r2SCAN run on hexagonal rhodium tin boride (Rh6Sn5B2) [P-62m], (0001) surface, terminated by a half layer of Sn2B, with 3 Rh beneath finished: work function = 4.51 eV
r2SCAN run on hexagonal Ca-Pd-Al compound Ca2PdAl3 (0001) surface [P63/mmc], Pd-terminated, with Ca beneath finished: work function = 2.64 eV
r2SCAN run on skutterudite rhodium triarsenide (100) surface, As-terminated, with As and Rh beneath finished: work function = 5.23 eV
r2SCAN run on SrCo2Al9 [P6/mmm], (11-20) surface, ending in 2 Al over SrCo2Al3 finished: work function = 3.71 eV
r2SCAN run on hexagonal Laves phase V2Zr (0001) surface, Zr-terminated, with V beneath finished: work function = 3.44 eV
r2SCAN run on tetragonal Nb-Mo-Mn compound Nb6MoMn (101) surface [I4/mmm], terminated by a half layer of Mn, with Nb beneath finished: work function = 4.01 eV
r2SCAN run on tetragonal Ti-Pd-Zn compound Ti8PdZn3 (100) surface [P4/mmm], Ti4PdZn-terminated, with Ti4Zn2 beneath finished: work function = 3.57 eV
r2SCAN run on monoclinic calcium yttrium iridium oxide (Ca2YIrO6) [P21/c], (001) surface, O-terminated, with 2 Ca beneath finished: work function = 3.29 eV
r2SCAN run on orthorhombic Sr-Mg-Sn compound SrMgSn (100) surface [Pnma], Sr-terminated, with Mg beneath finished: work function = 1.81 eV
r2SCAN run on orthorhombic Sr-Co-Ga compound SrCoGa4 (101) surface [Pmma], terminated by a half layer of Ga, with Sr beneath finished: work function = 3.40 eV
r2SCAN run on Co2MnAl [Fm-3m], (100) surface, ending in 2 Co over MnAl finished: work function = 4.27 eV
r2SCAN run on cubic zirconium ruthenium carbide (ZrRu3C) [Pm-3m], (110) surface, terminated by 2 Ru, with ZrRuC beneath finished: work function = 4.20 eV
r2SCAN+rVV10 run on rhombohedral Eu2PI (0001) surface [R-3m], terminated by a half layer of I, with Eu beneath finished: work function = 3.55 eV
r2SCAN run on cubic Fe-Pd compound FePd7 (100) surface [Fm-3m], terminated by 4 Pd, with FePd3 beneath finished: work function = 4.90 eV
r2SCAN run on Zr2NbZn [P4/mmm], (001) surface, ending in Zn over Zr finished: work function = 4.42 eV
r2SCAN run on tetragonal iridium zinc boride (Ir2ZnB2) [I4/mmm], (101) surface, B-terminated, with Ir beneath finished: work function = 5.29 eV